Computed values

PBE0-D3(BJ)//ωB97X-D3(BJ) predicts that the gas-phase dissociative electron attachment e⁻ + Si(iBu)F3 → Si(iBu)F2⁻ + F (remark: not checked against measurements) has a thermodynamic threshold energy at 0 K of 5.23 eV.
PBE0-D3(BJ)//ωB97X-D3(BJ) predicts that the gas-phase dissociative ionization e⁻ + Ga(NEtMe)3 → Ga(NEtMe)2⁺ + NEtMe + 2 e⁻ (remark: not checked against measurements) has a thermodynamic threshold energy at 0 K of 8.78 eV.
B2GP-PLYP-D3(BJ)//ωB97X-D3(BJ) gives the process e⁻ + Pt(CO)₂(OH₂) → Pt(CO)₂⁻ + H₂O (DEA, gas phase) (remark: not checked against measurements) a thermodynamic threshold energy at 0 K of -0.76 eV.
B2GP-PLYP-D3(BJ)//ωB97X-D3(BJ) predicts that the TaHF + F⁺ + 2e⁻ channel in the electron ionization of gas-phase TaHF₂ (remark: not checked against measurements; a ground state's spin is unsure) has a thermodynamic threshold energy at 0 K of 24.34 eV.
CCSD(T)//ωB97X-D3(BJ) gives the gas-phase dissociative electron attachment e⁻ + Ga(allyl)Me2 → GaMe2 + allyl⁻ (remark: not checked against measurements) a thermodynamic threshold energy at 0 K of 2.18 eV.
ωB97M-V//ωB97X-D3(BJ) predicts that the Ni(CO)₂⁺ + C₂H₄ + 2e⁻ channel in electron ionization of gas-phase Ni(C₂H₄)(CO)₂ (remark: not checked against measurements; far from the other functionals; the double hybrid and the other functionals disagree) has a thermodynamic threshold energy at 0 K of 8.58 eV.
ωB97M-V//ωB97X-D3(BJ) predicts that the gas-phase dissociative ionization e⁻ + InMe(NHMe) → InMe⁺ + NHMe + 2 e⁻ (remark: not checked against measurements) has a thermodynamic threshold energy at 0 K of 8.71 eV.
B2GP-PLYP-D3(BJ)//ωB97X-D3(BJ) gives the gas-phase ion-pair formation e⁻ + HfF4(OMe2) → HfF3(OMe2)⁺ + F⁻ + e⁻ (remark: not checked against measurements) a thermodynamic threshold energy at 0 K of 9.23 eV.
PBE0-D3(BJ)//ωB97X-D3(BJ) predicts that the NCO⁺ + MoCl₅ + 2e⁻ fragmentation channel of gas-phase MoCl₅(NCO) under electron impact (remark: not checked against measurements) has a thermodynamic threshold energy at 0 K of 13.39 eV.
B2GP-PLYP-D3(BJ)//ωB97X-D3(BJ) gives the LuCl + O⁺ + 2e⁻ channel in the electron ionization of gas-phase LuOCl (remark: not checked against measurements) a thermodynamic threshold energy at 0 K of 19.14 eV.
r2SCAN-D4//ωB97X-D3(BJ) predicts that the gas-phase dissociative electron attachment e⁻ + SiMe3(vinyl) → SiMe2(vinyl)⁻ + CH3 (remark: not checked against measurements) has a thermodynamic threshold energy at 0 K of 2.65 eV.
r2SCAN-D4//ωB97X-D3(BJ) gives the gas-phase dissociative electron attachment e⁻ + RuCp(allyl) → Ru(allyl)⁻ + Cp (remark: not checked against measurements; a ground state's spin is unsure; lacks the spin-orbit correction) a thermodynamic threshold energy at 0 K of 3.83 eV.
r2SCAN-D4//ωB97X-D3(BJ) predicts that the gas-phase ion-pair formation e⁻ + GaMe(NiPr2) → GaMe⁺ + NiPr2⁻ + e⁻ (remark: not checked against measurements) has a thermodynamic threshold energy at 0 K of 8.57 eV.
ωB97M-V//ωB97X-D3(BJ) gives the gas-phase dissociative ionization e⁻ + Zr(MeCp)(OMe) → Zr(MeCp)⁺ + OCH3 + 2 e⁻ (remark: not checked against measurements) a thermodynamic threshold energy at 0 K of 10.42 eV.
PBE0-D3(BJ)//ωB97X-D3(BJ) predicts that the gas-phase dissociative ionization e⁻ + AlMe2(NH2) → AlMe2⁺ + NH2 + 2 e⁻ (remark: not checked against measurements) has a thermodynamic threshold energy at 0 K of 10.67 eV.
r2SCAN-D4//ωB97X-D3(BJ) predicts that H-atom loss on electron ionization of gaseous SO(OH)₂ (products: SO₂(OH)⁺ + H + 2 e⁻) (parent molecule: sulfurous acid) (remark: not checked against measurements) has a thermodynamic threshold energy at 0 K of 13.02 eV.
r2SCAN-D4//ωB97X-D3(BJ) gives OH⁻ formation from Sc(OH)₂ by gas-phase DEA with loss of neutral Sc(OH) (remark: not checked against measurements) a thermodynamic threshold energy at 0 K of 3.60 eV.
CCSD(T)//ωB97X-D3(BJ) gives the gas-phase dissociative electron attachment e⁻ + iBu → C3H6 + CH3⁻ (parent molecule: isobutyl radical) (remark: not checked against measurements) a thermodynamic threshold energy at 0 K of 0.84 eV.
B2GP-PLYP-D3(BJ)//ωB97X-D3(BJ) gives the electron-attachment-induced fragmentation of vapor-phase C₂F₂ into C₂F⁻ and neutral F (parent molecule: difluoroacetylene) (remark: not checked against measurements) a thermodynamic threshold energy at 0 K of 2.17 eV.
CCSD(T)//ωB97X-D3(BJ) predicts that the dissociation of an isolated AsH₂I molecule into AsHI and H⁻ upon capture of a free electron (remark: not checked against measurements) has a thermodynamic threshold energy at 0 K of 2.20 eV.
B2GP-PLYP-D3(BJ)//ωB97X-D3(BJ) predicts that the gas-phase dissociative electron attachment e⁻ + Zr(NH2)(NMe2) → Zr(NH2)⁻ + NMe2 (remark: not checked against measurements; a ground state's spin is unsure; spin-contaminated) has a thermodynamic threshold energy at 0 K of 3.47 eV.
PBE0-D3(BJ)//ωB97X-D3(BJ) predicts that the gas-phase ion-pair formation e⁻ + SiCl2(NCMe) → SiCl2⁻ + MeCN⁺ + e⁻ (NCMe: acetonitrile) (remark: not checked against measurements) has a thermodynamic threshold energy at 0 K of 11.00 eV.
PBE0-D3(BJ)//ωB97X-D3(BJ) predicts that the gas-phase dissociative ionization e⁻ + TiMeF → TiMe + F⁺ + 2 e⁻ (remark: not checked against measurements) has a thermodynamic threshold energy at 0 K of 23.66 eV.
PBE0-D3(BJ)//ωB97X-D3(BJ) gives the gas-phase ion-pair formation e⁻ + Ru(acac)(CO) → Ru(acac)⁻ + CO⁺ + e⁻ (acac: acetylacetonato) (remark: not checked against measurements) a thermodynamic threshold energy at 0 K of 15.95 eV.